Simulation summary

According to HSE06 hybrid DFT, O_N–Hᵢ in sinoite (disilicon dinitride oxide) (charge +1, spin 1/2, about C1 symmetry) (remark: this charge is never the stable one) has a total spin-up minus spin-down population of the H atoms of 0.85 electrons, a total spin-up minus spin-down population of the N atoms of 0.09 electrons, a total spin-up minus spin-down population of the O atoms of 0.06 electrons and a total spin-up minus spin-down population of the Si atoms of 0.00 electrons. According to PBEsol on HSE06 geometries, N on O's site next to interstitial H in wurtzite ZnO (P63mc) (charge +1, spin 1/2, about Cs symmetry) has a total spin-up minus spin-down population of the H atoms of 0.03 electrons, a total spin-up minus spin-down population of the N atoms of 0.43 electrons, a total spin-up minus spin-down population of the O atoms of 0.38 electrons and a total spin-up minus spin-down population of the Zn atoms of 0.15 electrons. According to r2SCAN on HSE06 geometries, interstitial H next to interstitial O in HfO2 (Pca21) (charge 0, spin 1/2, about C1 symmetry) (remark: this charge is never the stable one; the electron may be partly the host's own) has a total spin-up minus spin-down population of the H atoms of 0.00 electrons, a total spin-up minus spin-down population of the Hf atoms of -0.02 electrons and a total spin-up minus spin-down population of the O atoms of 1.02 electrons. At the HSE06 hybrid DFT level, Zr_Si–Hᵢ in alpha-quartz silica (P3₂21, No. 154) (charge 0, spin 1/2, about C1 symmetry) (remark: this charge is never the stable one) shows a total spin-up minus spin-down population of the H atoms of 0.02 electrons, a total spin-up minus spin-down population of the O atoms of 0.30 electrons, a total spin-up minus spin-down population of the Si atoms of 0.09 electrons and a total spin-up minus spin-down population of the Zr atoms of 0.59 electrons. According to HSE06 hybrid DFT, N_O–Hᵢ in cassiterite (tin dioxide) (charge +1, spin 1/2, about Cs symmetry) (remark: a lower, rearranged state exists) has a total spin-up minus spin-down population of the H atoms of 0.00 electrons, a total spin-up minus spin-down population of the N atoms of 0.94 electrons, a total spin-up minus spin-down population of the O atoms of 0.08 electrons and a total spin-up minus spin-down population of the Sn atoms of -0.02 electrons. According to DD-PBE0 on HSE06 geometries, a vacancy of Mg next to interstitial H in MgO (Fm-3m) (charge 0, spin 1/2, about C4v symmetry) (remark: HSE06, which gave the structure, may spread the hole too far) has a total spin-up minus spin-down population of the H atoms of 0.00 electrons, a total spin-up minus spin-down population of the Mg atoms of -0.01 electrons and a total spin-up minus spin-down population of the O atoms of 1.01 electrons. According to PBEsol on HSE06 geometries, interstitial H in cubic Y2O3 (Ia-3) (charge 0, spin 1/2, about C3 symmetry) (remark: this charge is never the stable one) has a total spin-up minus spin-down population of the H atoms of 0.52 electrons, a total spin-up minus spin-down population of the O atoms of 0.46 electrons and a total spin-up minus spin-down population of the Y atoms of 0.02 electrons. According to PBEsol on HSE06 geometries, Pt_Si–Hᵢ in silicon (charge 0, spin 1/2, about Cs symmetry) has a total spin-up minus spin-down population of the H atoms of 0.01 electrons, a total spin-up minus spin-down population of the Pt atoms of 0.16 electrons and a total spin-up minus spin-down population of the Si atoms of 0.83 electrons. At the PBEsol on HSE06 geometries level, Vac_O–Hᵢ in hafnium silicate (I4₁/amd, No. 141) (charge 0, spin 1/2, about Cs symmetry) (remark: this charge is never the stable one) shows a total spin-up minus spin-down population of the H atoms of 0.20 electrons, a total spin-up minus spin-down population of the Hf atoms of 0.50 electrons, a total spin-up minus spin-down population of the O atoms of 0.22 electrons and a total spin-up minus spin-down population of the Si atoms of 0.08 electrons. According to PBEsol on HSE06 geometries, P on Si's site next to interstitial H in β-Si3N4 (P63/m) (charge -1, spin 1/2, about C1 symmetry) (remark: this charge is never the stable one) has a total spin-up minus spin-down population of the H atoms of 0.00 electrons, a total spin-up minus spin-down population of the N atoms of 0.33 electrons, a total spin-up minus spin-down population of the P atoms of 0.55 electrons and a total spin-up minus spin-down population of the Si atoms of 0.12 electrons. At the HSE06 hybrid DFT level, Hᵢ–Hᵢ in HZO (Pc, No. 7) (polar orthorhombic phase, Hf and Zr in alternate (001) planes, charge -1, spin 1/2, about C1 symmetry) (remark: this charge is never the stable one) shows a total spin-up minus spin-down population of the H atoms of 0.31 electrons, a total spin-up minus spin-down population of the Hf atoms of 0.04 electrons, a total spin-up minus spin-down population of the O atoms of 0.19 electrons and a total spin-up minus spin-down population of the Zr atoms of 0.46 electrons. According to r2SCAN on HSE06 geometries, interstitial H in monoclinic ZrO2 (P21/c) (charge 0, spin 1/2, about C1 symmetry) (remark: this charge is never the stable one) has a total spin-up minus spin-down population of the H atoms of 0.01 electrons, a total spin-up minus spin-down population of the O atoms of 0.30 electrons and a total spin-up minus spin-down population of the Zr atoms of 0.69 electrons. According to DD-PBE0 on HSE06 geometries, a Hᵢ center in rutile (titanium dioxide) (charge 0, spin 1/2, about C1 symmetry) has a total spin-up minus spin-down population of the H atoms of 0.00 electrons, a total spin-up minus spin-down population of the O atoms of 0.04 electrons and a total spin-up minus spin-down population of the Ti atoms of 0.96 electrons. At the DD-PBE0 on HSE06 geometries level, Vac_In–Hᵢ in bixbyite indium oxide (charge -1, spin 1/2, on the In site with 6 O at a mean 2.19 Å, about C1 symmetry) (remark: this charge is never the stable one) shows a total spin-up minus spin-down population of the H atoms of 0.00 electrons, a total spin-up minus spin-down population of the In atoms of -0.02 electrons and a total spin-up minus spin-down population of the O atoms of 1.02 electrons.